{"compound": "Al1 Cd1 Y1", "space_group": "#194", "method": "DFT (LDA)", "mean density of states in a window of roughly ±0.2 eV centred on EF [states/eV per atom]": 0.690}
{"compound": "CsSiSe3", "space_group": "P-1", "method": "DFT-r2SCAN", "V/N [Å^3/atom]": 33.7}